Crystal & Space group & System & Functional & Remark & Result \\
\hline
ordered Hf$_{0.25}$Zr$_{0.25}$Ti$_{0.5}$O$_2$ & Pmm2 & shear strain of +1.5% between the [001] and [010] directions & r²SCAN+D3(BJ)-ATM & - & hole effective mass (harmonic mean over directions) 1.911 m₀; E$_{strained}$ − E$_{unstrained}$ 0.263 meV per atom; shear stress component 0.437 GPa \\
cubic K$_2$SnCl$_6$ & - & - & PBE & doubtful & hole effective mass (harmonic mean over directions) 1.621 m₀ \\
ordered In$_{0.5}$Al$_{0.5}$GaO$_3$ & R3 & +2% [1$\bar{1}$00] uniaxial strain & PBE & doubtful & hole effective mass (harmonic mean over directions) 2.190 m₀ \\
PbSe & - & sheet & PBEsol & - & hole effective mass (harmonic mean over directions) 0.114 m₀ \\
WMo$_2$S$_6$ & P3m1 & - & PBE+D3(BJ) & - & hole effective mass (harmonic mean over directions) 0.673 m₀ \\
Cd2TeSe & P-4m2 & -3.6% biaxial strain in the (110) plane & mBJ & - & hole effective mass (harmonic mean over directions) 0.345 m₀ \\
InB$_3$P$_2$Sb$_2$ & R3m & - & r2SCAN & doubtful: the gap is so narrow that the bands may be inverted & hole effective mass (harmonic mean over directions) 0.227 m₀ \\
double perovskite Ca$_3$WO$_6$ & - & -0.8% biaxial strain parallel to (001) & PBE & doubtful & hole effective mass (harmonic mean over directions) 4.614 m₀ \\
AlBP$_2$ & P3m1 & - & LDA & - & hole effective mass (harmonic mean over directions) 0.429 m₀ \\
ordered Al$_{0.5}$In$_{0.5}$P$_{0.5}$As$_{0.5}$ & R3m & +1.6% biaxial strain parallel to (11$\bar{2}$0) & LDA & - & hole effective mass (harmonic mean over directions) 0.168 m₀; mean in-plane normal stress in the tension-positive convention 2.265 GPa \\
Ge3SSeTe & Cm & +2.25% shear strain between [010] and [001] & PBE & doubtful & hole effective mass (harmonic mean over directions) 0.187 m₀ \\
CrI$_2$ & P2$_1$ & +4.5% (010) biaxial strain, out-of-plane dimension fixed & r²SCAN+D3(BJ) & doubtful & hole effective mass (harmonic mean over directions) 2.361 m₀; E$_{strained}$ − E$_{unstrained}$ 22.08 meV per atom \\
ordered Ca$_3$P$_{0.5}$As$_{1.5}$ & R$\bar{3}$m & - & LAK & - & hole effective mass (harmonic mean over directions) 0.818 m₀ \\
CdPbSSe & Pmm2 & - & r2SCAN & doubtful & hole effective mass (harmonic mean over directions) 0.735 m₀ \\
AlB$_3$N$_3$P & Cm & +1% biaxial strain parallel to (001) & PBEsol & doubtful & hole effective mass (harmonic mean over directions) 0.402 m₀ \\
Ga$_4$Br$_7$ & R$\bar{3}$m & +0.75% biaxial strain parallel to (0001) & PBEsol & - & hole effective mass (harmonic mean over directions) 2.067 m₀; E$_{strained}$ − E$_{unstrained}$ 0.315 meV per atom; mean in-plane normal stress in the tension-positive convention 0.251 GPa \\